DFT results

Task: estimate the r2SCAN+rVV10 result for sodium protactinium neptunium telluride (Na$_3$PaNp$_2$Te$_6$) [C2/m].
Answer: density of states at the Fermi level 0.45 per eV per atom

Q: What does r2SCAN give for the Sc-Hf-Ga compound ScHfGa$_2$ [P4/mmm]?
A: The optical dielectric constant (real part, 633 nm) is 5.3 and the imaginary part of the dielectric function at 633 nm is 18.

Q: What does r2SCAN give for the Mössbauer hyperfine parameters of 119Sn in La-Zn-Sn compound LaZnSn [P$\bar{6}$m2]?
A: The Sn Mössbauer shift δ (w.r.t. CaSnO$_3$ or SnO$_2$) is 1.69 mm/s, the quadrupolar splitting for Sn is 0.44 mm/s, the V$_{zz}$ at the Sn nucleus is -5.36 ×10²¹ V/m² and the asymmetry parameter η of the Sn EFG tensor is 0.00.

Task: estimate the r2SCAN+U result for rubidium plutonium oxide (RbPu$_3$O$_9$) [P$\bar{1}$].
Answer: mean atomic volume 17.8 Å³ per atom

Task: estimate the r2SCAN+U+rVV10 shifted to the HSE06 gap result for rubidium copper manganese chloride (RbCu$_2$MnCl$_8$) [P$\bar{1}$].
Answer: long-wavelength refractive index 1.98, optical permittivity ε$_{opt}$ 3.91, n(589 nm) 2.15, birefringence Δn at long wavelengths 0.256, birefringence (λ = 589 nm) 0.503 and direct absorption onset at α = 1 μm⁻¹ 1.75 eV

Task: estimate the r2SCAN+rVV10 result for barium calcium palladium antimonide (Ba$_2$CaPd$_3$Sb$_4$) [P$\bar{4}$m2].
Answer: density of states at the Fermi level 0.42 per eV per atom

Q: What does r2SCAN give for Li4SeO5 [C2/c]?
A: The conduction-band density-of-states effective mass is 0.77 m₀, the effective density of states in the conduction band at 300 K is 1.7e+19 cm⁻³, the E$_{CB2}$ − E$_{CB1}$ is 0.90 eV, the valence-band hole effective mass is 2.7 m₀, the hole DOS effective mass is 4.8 m₀ and the effective DOS N$_v$ (T = 300 K) is 2.6e+20 cm⁻³.

Task: estimate the r2SCAN result for the Co-Ir compound Co$_3$Ir [Pmmm].
Answer: Ir magnetic moment 0.85 Bohr magnetons